Calculated properties

PET-OMat-S (machine-learned potential) run on Ti2Mo5Co (#47), +1% [100] uniaxial strain finished: energy relative to the unstrained cell = 1.100 meV/atom, uniaxial stress, positive in tension = 2.296 GPa
MS0 run on Tl2PdF3Br (#38), strained +2.25% in shear between [001] and [100] finished: energy relative to the unstrained cell = 0.196 meV/atom, shear stress = 0.116 GPa
r2SCAN run on ordered Cd0.75Zn0.25S0.25Se0.75 (#156), +1.5% [1-100] uniaxial strain finished: energy relative to the unstrained cell = 0.740 meV/atom, uniaxial stress, positive in tension = 0.677 GPa
PET-OMat-S (machine-learned potential) run on CaCoNiGe2 (I-4m2), -2% biaxial strain in the (001) plane finished: energy relative to the unstrained cell = 3.701 meV/atom, mean in-plane stress, positive in tension = -1.867 GPa